{"compound": "Ru(acac)2(CO)2 adsorbed on Ru(10-15) precovered with 5.9 Si per nm²", "system": "1.69 nm² cell, acac: acetylacetonate", "method": "RPBE//rev-vdW-DF2", "remark": "the same calculation in rev-vdW-DF2 missed its lab check on clean surfaces", "E_ads (negative if bound) [eV]": 0.88}
{"compound": "polar Pca2₁ phase of Hf₀.₅Zr₀.₅O₂ with 3.12 cat.% Ba and compensating vacancies on 1.56% of O sites", "system": "(111) film at +3% biaxial strain, one quasi-random Zr16Hf15BaO63 cell, uniform polarization reversal with oxygen crossing the cation planes, through Pbcm", "method": "DFT (LDA)", "remark": "the same calculation in r2SCAN+rVV10 missed its lab check; real films switch at far lower fields", "intrinsic coercive field for forward switching, from the steepest slope of the energy path [MV/cm]": 17.8, "Ec (intrinsic, max. path slope, backward) [MV/cm]": 16.4}
{"compound": "V_O + N near the interface of a-HfO₂ on a-InGaZn₄O₇", "system": "1.0 Å into the amorphous HfO2 from interface 1", "method": "DFT-HSE06", "remark": "one site in one model; includes a wider rearrangement of the stack; this method missed its lab check", "(+5/+2) charge transition level above the a-InGaZn₄O₇ VBM [eV]": 1.71}
{"compound": "cubic yttrium(III) oxide", "system": "substitutional vanadium on the Y site, in its lowest form at each charge", "method": "DFT-HSE06", "remark": "the supercell may bias an open shell's anisotropy; not checked against measurements", "lowest principal elastic dipole moment at charge 0 (positive sign: defect expands the lattice) [eV]": -12.3, "middle principal value of the elastic dipole tensor Pij at q = 0 (positive = expands the crystal) [eV]": -12.3, "highest principal component of the elastic dipole tensor, P_max (charge state 0, positive for expansion of the host) [eV]": -9.3}